Simulation summary

| compound | case | theory | d(Ni–N) to the closest N atom [Å] | radial force constant of the shortest Ni–N pair [eV/Å²] | Ni–N distance to the 2nd nearest N atom [Å] | k_stretch(Ni–N) for the 2nd closest N atom to Ni [eV/Å²] | 3rd shortest Ni–N interatomic distance [Å] | spring constant for stretching between nickel and the 3rd closest nitrogen atom [eV/Å²] |
|---|---|---|---|---|---|---|---|---|
| cubic BN | Ni interstitial (Ni_{i}), neutral | HSE | 1.69 | 35.0 | 1.76 | 25.3 | 1.78 | 22.3 |